Task: estimate the rVV10 result for Nb<sub>2</sub>PtTe<sub>6</sub> (space group No. 12).
Answer: calculated band gap 0.00 eV

Task: estimate the DFT (PBEsol) result for substitutional tungsten on the zirconium site (next to 4 Hf, 4 Zn and 4 Zr) in Zn<sub>3</sub>Zr<sub>4</sub>Hf (space group No. 123) (1 out of 16).
Answer: substitution energy 1.20 eV